Calculated properties

With HSE06, we obtain for TaZrLaN3 [#11] a calculated E_gap of 0.00 eV. Calculations on NbV2MoTe8 [Pmm2] with HSE06 yield a calculated E_gap of 0.00 eV.